Computed values

compound	space group	case	theory	remark	result
Ti (titanium)	P63/mmc	open [1-100] step on the (0001) surface, 1 ML high, unreconstructed	r2SCAN+rVV10 on rescaled PBEsol geometries	not checked against measurements; run without spin, though a magnetic state lies lower; fitted to a few narrow terraces	inverse-square step repulsion constant A (A/w² contribution to the step energy per length at separation w) 414 meV Å
rhombohedral perovskite lanthanum aluminate	-	(v(Al)–N(O)) defect complex, minimum-energy configuration at every charge state	hybrid DFT (HSE06)	not checked against measurements	(2+/1+) thermodynamic transition level above the valence band edge 1.74 eV
gas-phase dissociation Hf(NMe2)3(O2CH)⁻ → Hf(NMe2)3⁻ + O2CH	-	-	ωB97M-V//ωB97X-D3(BJ)	not checked against measurements; the ion is at best metastable	fragmentation energy at 0 K 5.79 eV
VN (vanadium nitride)	P-6m2	Ge(V) center	optB86b-vdW on r2SCAN geometries	not checked against measurements	solution energy of Ge relative to bulk Ge and bulk V 5.54 eV
amorphous ternary oxide containing indium and gallium in a mole ratio of 1 to 5	-	Ga atom (bonded to 5 O at 1.87 to 2.13 Å), pristine structure from quench run 5	LAK on r2SCAN geometries	such values missed their lab check; a learned potential made the glass	⁷¹Ga quadrupole coupling C_Q (eQV_zz/h) -11.8 MHz
amorphous SiO2 with 4.1 OH per nm²	-	etch step (*O)3Si(OH) + HF(g) → (*O)3SiF + H2O(g) (HF replacing OH), at a site where one Si atom starts bonded to O at 1.60, O at 1.63, O at 1.64, O at 1.64 Å, 1.45 nm² cell	r2SCAN+rVV10	one patch of a glass that a learned potential made; one site of one small amorphous model; the surface is metastable, as it has a lower form	ZPE correction to E_a (from the adsorbed state) -0.05 eV; ΔZPE of adsorption before reaction 0.08 eV
subsurface N interstitial in Si/Ti-terminated C54-TiSi2(131)	-	axes a < b < c, the most weakly bound atom of an adsorbed layer of 9.5 N atoms/nm² (7 per cell), with the others left on the surface, most stable site 2.15 to 4.3 Å deep	rev-vdW-DF2	the layer reconstructs the surface, and other reconstructions may be lower	smallest of the three nitrogen vibration frequencies in the rigid-lattice approximation 329 1/cm; vibrational wavenumber of N in the frozen host (intermediate mode of three) 622 1/cm; N local vibrational mode (LVM) frequency, highest of three, host frozen 738 1/cm
an extra Co atom in amorphous TeO2	-	charge 0, mean over cells	r2SCAN+rVV10 on r2SCAN geometries	not checked against measurements; a learned potential made the glass	migration energy barrier to a distance of 10 Å, referenced to the lowest site 2.17 eV